compound & case & theory & remark & Gibbs energy of the product complex relative to the separated reactants (25 °C) [kJ/mol] \\
\hline
cleavage of the B–O bond in the borosilicate glass model cluster B(OH)2-OSi(OH)3 by aqueous HF & 1 M etchant, 4 more waters treated explicitly, associative channel & PBE0-D3(BJ)/SMD//B3LYP-D4 & this method missed its lab check & 14.6 \\
Si-Si bond cleavage in Si(SiH3)(OH)2-SiH3 (a cluster model of silicon) by OH⁻ in aqueous solution & etchant 1 mol dm⁻³, 1 additional explicit solvent water, associative mechanism & LC-ωPBE-D3(BJ)/SMD//B3LYP-D4 & this method missed its lab check; with so few waters the separated reactants lie too high, so the etchant seems too reactive & -126.3 \\
aqueous cleavage of the Si-O bond of Si(CH3)2-O in the ring Si(CH3)2O(SiH2O) (a cluster model of a low-k organosilicate) by water (helped by H3PO4) & 1 M etchant, 3 more waters treated explicitly, associative channel & ωB97M-V/C-PCM//B3LYP-D4 & this method missed its lab check; a structure keeps a stray imaginary mode & -83.0 \\
cleavage of the V–O bond by aqueous OH⁻ in the VO(OH)2-OVO(OH)2 cluster model of V2O5 & 3 additional explicit water molecules, 1 M etchant, hydrolysis & LC-ωPBE-D3(BJ)/SMD//B3LYP-D4 & this method missed its lab check; includes the metal's uptake of water; the metal may hold too few waters; forms with a further bridge, which can be much lower, were left out & -37.1 \\